Simulation summary

formula  space group  theory  magnetic moment [μB per atom]
Sc2Ca5O8  C2/m  PBE0  0.00
Ir2YbGe2  P4/nmm  DFT-r2SCAN  0.00
Rh2CoTi  P4/mmm  DFT-r2SCAN  0.60
NbMnYCaO6  Pc  DFT-r2SCAN  0.00
Co2Mn3As5  P63/mmc  DFT-r2SCAN  1.24
GaPdLa2  Imma  DFT-r2SCAN  0.00
Sr4KP2I3  Immm  DFT-r2SCAN  0.00
TaGa23B8N32  P1  DFT-HSE06  0.03